First-principles data

As2Se3 (P-3m1, trigonal) / HISS / calculated min. direct gap 1.216 eV; vs experimental value: As2Se3 (phase not stated): smallest direct gap 2.2 eV (single crystal, optical absorption and photoconduction)
Sc4FeRh3 (I4/mmm), neutral Fe vacancy, 32-atom cell, from the pure elements / HSE06 hybrid DFT (remark: doubtful: it includes the strain energy of another functional's geometry) / E_f -0.5 eV
(100)-oriented MgNi2Si2 surface (I4/mmm, tetragonal), d_slab = 5.7 Å / r2SCAN+rVV10 / work function 4.6 eV
(11-20)-oriented InAl4P3Sb2 surface (R3m, rhombohedral), d_slab = 4.1 Å / HSE06 hybrid DFT / γ_surf 0.5 J/m^2
(100)-oriented AgGaS2 surface (Pmn21, orthorhombic), d_slab = 5.8 Å / HSE06 hybrid DFT / average nearest-neighbor distance 2.275 Å / geometric slab thickness excluding atomic radii 4.679 Å / shortest nearest-neighbor distance 2.146 Å
Hf4SiP (P4/mcc, tetragonal), Ta on the Hf site, 1 out of 16 / HSE06 hybrid DFT / substitution energy E_sub 0.5 eV
Sc3C2 (P-3m1), neutral C vacancy, 35-atom cell, C-rich / r2SCAN+D3(BJ) / E_f 0.9 eV
W2MoGe3Si3 (Fmm2, orthorhombic), Al on the Si site (next to 1 Ge, 4 Mo, 4 Si and 1 W), 1 out of 12 / PET-MAD-S 1.6 (machine-learned potential) / substitution energy E_sub 0.0 eV
Hf2ZrSnO8 (P-42m, tetragonal) / r2SCAN meta-GGA / mass density 8.704 g/cm^3 / average nearest-neighbor distance 2.053 Å / c 5.124 Å / mean separation ⟨d⟩ between zirconium and its 8 closest neighbors 2.215 Å / mean separation ⟨d⟩ between hafnium and its 8 closest neighbors 2.204 Å
BaInBi (P3m1, trigonal) / r2SCAN meta-GGA / hole effective mass mh* harmonically averaged over directions 0.213 mₑ
Ag8SbAsP (C2, monoclinic) / HSEsol+SOC / density of states within about 0.4 eV of the Fermi energy 0.183 states/eV per atom
(11-20)-oriented Hf2CSn surface (R3m, rhombohedral), d_slab = 8.2 Å / DFT (PBEsol) / γ_surf 2.3 J/m^2
BaPd3Ga2 (P6/mmm, hexagonal), Zn on the Pd site, 1 out of 18 / r2SCAN+SOC (remark: doubtful: it includes the strain energy of another functional's geometry) / substitution energy E_sub 1.5 eV
(010)-oriented Na2UO3 surface (C2/m, monoclinic), d_slab = 5.1 Å / r2SCAN meta-GGA / γ_surf 1.2 J/m^2
HfSn2S4Se2 (C2/m), sheet, 3 layers / BEEF-vdW / E_vac − E_CBM 5.9 eV
LaAu4Ga3 (P4/mmm, tetragonal), neutral antisite Au on the Ga sublattice (8-fold site), vs. pure elements, 32 atoms/cell / DFT (PBEsol) / E_f 0.9 eV